Computed values

HSE06 hybrid DFT run on M-Nb2O5 [No. 139] finished: calculated minimum direct band gap = 3.29 eV; vs lab value: Nb2O5 (orthorhombic, Pbam): band gap 3.5 eV
r2SCAN meta-GGA run on BaNd2BeO5 [No. 140], temperature: 300 finished: r2SCAN-BTE phonon thermal conductivity at room temperature, maximised over all directions = 6.00 W/m-K, κL (avg., isotopically pure, 300 K, r2SCAN-BTE) = 5.50 W/m-K, Γ_4ph/Γ_total of heat-carrying phonons at room temperature (r2SCAN, BTE) = 6.3 %, phonon MFP at 50% of cumulative κL at room temperature from the Boltzmann transport equation with r2SCAN = 34.4 nm, κL along a at room temperature (BTE, r2SCAN) = 5.18 W/m-K, lattice thermal conductivity along the b axis at room temperature (BTE, r2SCAN) = 5.18 W/m-K
HSE06 hybrid DFT run on Al6WO12 [No. 148] finished: calculated band gap = 4.28 eV
r2SCAN meta-GGA run on Mo3O6F2 [P2/m], (10-1) surface finished: vacuum work function = 5.18 eV
r2SCAN+U+rVV10 run on Cu2GeO3 [No. 59] finished: total magnetic moment per atom = 0.00 Bohr magnetons per atom
Boltzmann equation in r2SCAN+U run on WBO3 [No. 167], temperature: 300, grain: 20 finished: r2SCAN+U BTE mode-averaged phonon linewidth normalized by frequency at room temperature = 0.60 %, proportion of κ_lat due to intermode phonon tunnelling at room temperature (Boltzmann transport, r²SCAN+U) = 1.00 %
HSE06 hybrid DFT run on Tm6SeO12 [R-3] finished: formation energy per atom = -3.16 eV atom⁻¹
r2SCAN meta-GGA run on TiMo2 [P-3m1], (12-31) surface finished: vacuum work function = 3.84 eV